| formula | symmetry | case | method | remark | ionization potential [eV] |
|---|---|---|---|---|---|
| MoYN₃ | Ama2, #40 | (0 1 0) facet, slab thickness = 14.4 Å | HSE | - | 5.32 |
| Cs4KH5 | - | (11-20) film, about 9 Å thick (on the ordered crystal's own axes) | BEEF-vdW | - | 3.29 |
| MgCN₂ | I4̄2d, #122 | (1 1 0) facet, slab thickness = 9.5 Å | GGA-PBEsol | doubtful: the cells may differ in a second way, such as a distortion that only some of them made, so their differences needn't come from the stated change | 6.29 |
| ordered GaP₀.₄As₀.₂Sb₀.₄ | Imm2, #44 | (0 1 0) facet, slab thickness = 8.1 Å | r²SCAN+rVV10 | - | 4.84 |
| clinopyroxene ScNaGe₂O₆ | - | (0 0 1) facet, slab thickness = 10.7 Å | r²SCAN+D3(BJ)-ATM | - | 6.19 |
| MgHgS2 | - | (010) film, about 9 Å thick (on the ordered crystal's own axes), with Cd for the outermost Hg | HSE | - | 6.53 |
| Pb2SBr2 | Cmcm | sheet, 2 layers | mBEEF | - | 5.68 |
| ZrS₂IBr | P1̄, #2 | ultrathin sheet, number of layers: 1 | HSE06+D3 | - | 6.76 |
| ZrSHBr | - | neutral Zr vacancy in a sheet, 48-atom cell | r²SCAN | doubtful | 5.21 |
| GaInYN₃ | - | slab model of the (100) surface, approximately 11 Å thick, indexed in the ordered unit cell, with P on the outermost N sites | r²SCAN | - | 5.75 |
| RbAlO2 | I-42d | (110) surface, 15.8 Å film | r²SCAN | - | 4.89 |
| Sn₂PbS₂Se | Cmc2₁, #36 | (1 1 0) facet, slab thickness = 17.0 Å | HSE | doubtful: the cells may differ in a second way, such as a distortion that only some of them made, so their differences needn't come from the stated change | 4.90 |